DFT results

Task: estimate the r2SCAN+rVV10 result for Cl3 Na1 Zn1 (space group C2/c).
Answer: V_zz(Zn) -3.18 ×10²¹ V/m², Zn quadrupolar asymmetry parameter η_Q 0.57, magnitude of the Zn quadrupole coupling constant 9.38 MHz and highest zero-field quadrupole resonance frequency of the Zn nuclei 2.66 MHz

Q: What does r²SCAN give for niobium dioxyfluoride (space group Cc)?
A: The V_zz(Nb) is -14.7 ×10²¹ V/m², the Nb quadrupolar asymmetry parameter η_Q is 0.17, the magnitude of the Nb quadrupole coupling constant is 114 MHz, the highest zero-field quadrupole resonance frequency of the Nb nuclei is 18.9 MHz, the V_zz(F) is 9.65 ×10²¹ V/m² and the F quadrupolar asymmetry parameter η_Q is 0.30.